[DFT (PBEsol)] Al4PAs3 (#6): mean distance from the Al site to its 4 nearest neighbours = 2.437 Å